Computed values

scalar-relativistic CCSD(T) predicts that the isolated neutral Ni–Cd diatomic system (lowest electronic state found, unrestricted calculation) (remark: unlike r2SCAN's) has a net unpaired electron count at an internuclear distance of 1.8 Å of 2.
scalar-relativistic MP2 predicts that the isolated neutral Si–Sc diatomic system (lowest electronic state found, unrestricted calculation) (remark: unlike r2SCAN's) has a net unpaired electron count at an internuclear distance of 0.9 Å of 1 and a net unpaired electron count at an internuclear distance of 2.2 Å of 3.
scalar-relativistic r2SCAN predicts that the isolated neutral Mg–V diatomic system (lowest electronic state found, unrestricted calculation) has a net unpaired electron count at an internuclear distance of 0.15 Å of 3, a net unpaired electron count at an internuclear distance of 0.2 Å of 3, a net unpaired electron count at an internuclear distance of 0.25 Å of 3, a net unpaired electron count at an internuclear distance of 0.3 Å of 3, a net unpaired electron count at an internuclear distance of 0.35 Å of 1 and a net unpaired electron count at an internuclear distance of 0.4 Å of 1.
scalar-relativistic MP2 predicts that an isolated pair of neutral K and Pb atoms (lowest electronic state found, spin-unrestricted) (remark: less sure, as one determinant describes the pair poorly; unlike r2SCAN's) has a net unpaired electron count at an internuclear distance of 0.5 Å of 1.
scalar-relativistic r2SCAN gives the isolated neutral Be–Co diatomic system (lowest electronic state found, unrestricted calculation) a net unpaired electron count at an internuclear distance of 0.35 Å of 1, a net unpaired electron count at an internuclear distance of 0.4 Å of 1, a net unpaired electron count at an internuclear distance of 0.45 Å of 1, a net unpaired electron count at an internuclear distance of 0.5 Å of 1, a net unpaired electron count at an internuclear distance of 0.6 Å of 1 and a net unpaired electron count at an internuclear distance of 0.7 Å of 1.
scalar-relativistic LDA predicts that an isolated pair of neutral Na and Tl atoms (lowest electronic state found, spin-unrestricted) (remark: unlike r2SCAN's) has a net unpaired electron count at an internuclear distance of 2.4 Å of 0.00, a net unpaired electron count at an internuclear distance of 2.6 Å of 0.00 and a net unpaired electron count at an internuclear distance of 2.8 Å of 0.00.
scalar-relativistic r2SCAN predicts that the isolated neutral K–I diatomic system (lowest electronic state found, unrestricted calculation) has a net unpaired electron count at an internuclear distance of 2.2 Å of 0.00, a net unpaired electron count at an internuclear distance of 2.4 Å of 0.00 and a net unpaired electron count at an internuclear distance of 2.6 Å of 0.00.
scalar-relativistic ωB97M-V gives an isolated pair of neutral As and Tc atoms (lowest electronic state found, spin-unrestricted) (remark: unlike r2SCAN's) a net unpaired electron count at an internuclear distance of 0.3 Å of 2, a net unpaired electron count at an internuclear distance of 1.3 Å of 0.00, a net unpaired electron count at an internuclear distance of 2 Å of 2 and a net unpaired electron count at an internuclear distance of 2.2 Å of 2.
scalar-relativistic r2SCAN predicts that the isolated neutral Mg–Hf diatomic system (lowest electronic state found, unrestricted calculation) has a net unpaired electron count at an internuclear distance of 0.6 Å of 2, a net unpaired electron count at an internuclear distance of 0.7 Å of 0.00, a net unpaired electron count at an internuclear distance of 0.8 Å of 0.00, a net unpaired electron count at an internuclear distance of 0.9 Å of 0.00, a net unpaired electron count at an internuclear distance of 1 Å of 4 and a net unpaired electron count at an internuclear distance of 1.1 Å of 4.
scalar-relativistic r2SCAN predicts that the isolated neutral Ag–Sn diatomic system (lowest electronic state found, unrestricted calculation) has a net unpaired electron count at an internuclear distance of 0.9 Å of 1, a net unpaired electron count at an internuclear distance of 1 Å of 1, a net unpaired electron count at an internuclear distance of 1.1 Å of 1, a net unpaired electron count at an internuclear distance of 1.2 Å of 3, a net unpaired electron count at an internuclear distance of 1.3 Å of 3 and a net unpaired electron count at an internuclear distance of 1.4 Å of 3.
scalar-relativistic CCSD(T) predicts that the isolated neutral Cu–In diatomic system (lowest electronic state found, unrestricted calculation) (remark: unlike r2SCAN's) has a net unpaired electron count at an internuclear distance of 1.5 Å of 0.00.
scalar-relativistic r2SCAN gives the isolated neutral Ne–Ca diatomic system (lowest electronic state found, unrestricted calculation) a net unpaired electron count at an internuclear distance of 1 Å of 0.00, a net unpaired electron count at an internuclear distance of 1.1 Å of 0.00, a net unpaired electron count at an internuclear distance of 1.2 Å of 0.00, a net unpaired electron count at an internuclear distance of 1.3 Å of 0.00, a net unpaired electron count at an internuclear distance of 1.4 Å of 0.00 and a net unpaired electron count at an internuclear distance of 1.5 Å of 0.00.
scalar-relativistic PBE0 predicts that the isolated neutral Se–Zr diatomic system (lowest electronic state found, unrestricted calculation) (remark: unlike r2SCAN's) has a net unpaired electron count at an internuclear distance of 1.6 Å of 0.00 and a net unpaired electron count at an internuclear distance of 1.8 Å of 0.00.
scalar-relativistic r2SCAN gives an isolated pair of neutral As and Nb atoms (lowest electronic state found, spin-unrestricted) a net unpaired electron count at an internuclear distance of 2.2 Å of 2.
scalar-relativistic r2SCAN gives the isolated neutral Cd–Hg diatomic system (lowest electronic state found, unrestricted calculation) a net unpaired electron count at an internuclear distance of 0.4 Å of 0.00, a net unpaired electron count at an internuclear distance of 0.45 Å of 0.00, a net unpaired electron count at an internuclear distance of 0.5 Å of 2, a net unpaired electron count at an internuclear distance of 0.6 Å of 2, a net unpaired electron count at an internuclear distance of 0.7 Å of 2 and a net unpaired electron count at an internuclear distance of 0.8 Å of 2.
scalar-relativistic CCSD(T) gives the isolated neutral Zr–Pb diatomic system (lowest electronic state found, unrestricted calculation) (remark: less sure, as one determinant describes the pair poorly; unlike r2SCAN's) a net unpaired electron count at an internuclear distance of 1.8 Å of 0.00.
scalar-relativistic PBE0 gives the isolated neutral C–Ti diatomic system (lowest electronic state found, unrestricted calculation) (remark: unlike r2SCAN's) a net unpaired electron count at an internuclear distance of 0.4 Å of 2, a net unpaired electron count at an internuclear distance of 0.45 Å of 2 and a net unpaired electron count at an internuclear distance of 0.5 Å of 2.
scalar-relativistic Hartree-Fock predicts that the isolated neutral He–W diatomic system (lowest electronic state found, unrestricted calculation) (remark: unlike r2SCAN's) has a net unpaired electron count at an internuclear distance of 0.6 Å of 4, a net unpaired electron count at an internuclear distance of 0.7 Å of 4, a net unpaired electron count at an internuclear distance of 0.8 Å of 4, a net unpaired electron count at an internuclear distance of 0.9 Å of 4, a net unpaired electron count at an internuclear distance of 1.4 Å of 6 and a net unpaired electron count at an internuclear distance of 1.5 Å of 6.
scalar-relativistic CCSD(T) gives a pair of neutral Mo atoms in vacuum (lowest electronic state found, unrestricted calculation) (remark: unlike r2SCAN's) a net unpaired electron count at an internuclear distance of 0.45 Å of 0.00, a net unpaired electron count at an internuclear distance of 0.5 Å of 0.00, a net unpaired electron count at an internuclear distance of 0.6 Å of 0.00 and a net unpaired electron count at an internuclear distance of 0.7 Å of 0.00.
scalar-relativistic r2SCAN predicts that the isolated neutral F–Pb diatomic system (lowest electronic state found, unrestricted calculation) has a net unpaired electron count at an internuclear distance of 0.7 Å of 1, a net unpaired electron count at an internuclear distance of 0.8 Å of 1, a net unpaired electron count at an internuclear distance of 0.9 Å of 3, a net unpaired electron count at an internuclear distance of 1 Å of 3, a net unpaired electron count at an internuclear distance of 1.1 Å of 1 and a net unpaired electron count at an internuclear distance of 1.2 Å of 1.
scalar-relativistic PBE0 predicts that the isolated neutral Ar–Bi diatomic system (lowest electronic state found, unrestricted calculation) (remark: unlike r2SCAN's) has a net unpaired electron count at an internuclear distance of 0.5 Å of 1.
scalar-relativistic r2SCAN predicts that an isolated pair of neutral Ar and Re atoms (lowest electronic state found, spin-unrestricted) has a net unpaired electron count at an internuclear distance of 2.2 Å of 5, a net unpaired electron count at an internuclear distance of 2.4 Å of 5, a net unpaired electron count at an internuclear distance of 2.6 Å of 5, a net unpaired electron count at an internuclear distance of 2.8 Å of 5, a net unpaired electron count at an internuclear distance of 3 Å of 5 and a net unpaired electron count at an internuclear distance of 3.25 Å of 5.
scalar-relativistic r2SCAN predicts that an isolated pair of neutral Br and Tl atoms (lowest electronic state found, spin-unrestricted) has a net unpaired electron count at an internuclear distance of 1 Å of 0.00, a net unpaired electron count at an internuclear distance of 1.1 Å of 0.00, a net unpaired electron count at an internuclear distance of 1.2 Å of 0.00, a net unpaired electron count at an internuclear distance of 1.3 Å of 0.00, a net unpaired electron count at an internuclear distance of 1.4 Å of 0.00 and a net unpaired electron count at an internuclear distance of 1.5 Å of 0.00.
scalar-relativistic r2SCAN gives an isolated pair of neutral Mo and Ag atoms (lowest electronic state found, spin-unrestricted) a net unpaired electron count at an internuclear distance of 2.2 Å of 5 and a net unpaired electron count at an internuclear distance of 2.4 Å of 5.
scalar-relativistic LDA predicts that the isolated neutral Ne–Ag diatomic system (lowest electronic state found, unrestricted calculation) (remark: unlike r2SCAN's) has a net unpaired electron count at an internuclear distance of 0.2 Å of 1, a net unpaired electron count at an internuclear distance of 0.25 Å of 1, a net unpaired electron count at an internuclear distance of 0.3 Å of 1 and a net unpaired electron count at an internuclear distance of 0.35 Å of 1.
scalar-relativistic r2SCAN gives the isolated neutral Sr–Re diatomic system (lowest electronic state found, unrestricted calculation) a net unpaired electron count at an internuclear distance of 1.4 Å of 1, a net unpaired electron count at an internuclear distance of 1.5 Å of 1, a net unpaired electron count at an internuclear distance of 1.6 Å of 1, a net unpaired electron count at an internuclear distance of 1.8 Å of 1, a net unpaired electron count at an internuclear distance of 2 Å of 3 and a net unpaired electron count at an internuclear distance of 2.2 Å of 3.
scalar-relativistic r2SCAN predicts that the isolated neutral Mn–Mo diatomic system (lowest electronic state found, unrestricted calculation) has a net unpaired electron count at an internuclear distance of 1.5 Å of 1.
scalar-relativistic r2SCAN gives the isolated neutral S–Ca diatomic system (lowest electronic state found, unrestricted calculation) a net unpaired electron count at an internuclear distance of 0.15 Å of 2, a net unpaired electron count at an internuclear distance of 0.2 Å of 2, a net unpaired electron count at an internuclear distance of 0.25 Å of 2, a net unpaired electron count at an internuclear distance of 0.3 Å of 2, a net unpaired electron count at an internuclear distance of 0.35 Å of 2 and a net unpaired electron count at an internuclear distance of 0.4 Å of 2.
scalar-relativistic ωB97M-V predicts that an isolated pair of neutral Zn and Ba atoms (lowest electronic state found, spin-unrestricted) (remark: unlike r2SCAN's) has a net unpaired electron count at an internuclear distance of 0.3 Å of 2, a net unpaired electron count at an internuclear distance of 0.35 Å of 2, a net unpaired electron count at an internuclear distance of 0.4 Å of 2, a net unpaired electron count at an internuclear distance of 0.6 Å of 2, a net unpaired electron count at an internuclear distance of 3 Å of 0.00 and a net unpaired electron count at an internuclear distance of 3.25 Å of 0.00.
scalar-relativistic r2SCAN gives the isolated neutral Si–Cs diatomic system (lowest electronic state found, unrestricted calculation) a net unpaired electron count at an internuclear distance of 0.25 Å of 3, a net unpaired electron count at an internuclear distance of 0.3 Å of 3, a net unpaired electron count at an internuclear distance of 0.35 Å of 3, a net unpaired electron count at an internuclear distance of 0.4 Å of 1, a net unpaired electron count at an internuclear distance of 0.45 Å of 1 and a net unpaired electron count at an internuclear distance of 0.5 Å of 3.
scalar-relativistic r2SCAN gives the isolated neutral F–Hg diatomic system (lowest electronic state found, unrestricted calculation) a net unpaired electron count at an internuclear distance of 0.6 Å of 1, a net unpaired electron count at an internuclear distance of 0.7 Å of 1, a net unpaired electron count at an internuclear distance of 0.8 Å of 1, a net unpaired electron count at an internuclear distance of 0.9 Å of 1, a net unpaired electron count at an internuclear distance of 1 Å of 1 and a net unpaired electron count at an internuclear distance of 1.1 Å of 1.
scalar-relativistic ωB97M-V predicts that the neutral La atom in vacuum (unrestricted Kohn–Sham, lowest solution located) has a net number of unpaired spins of 1.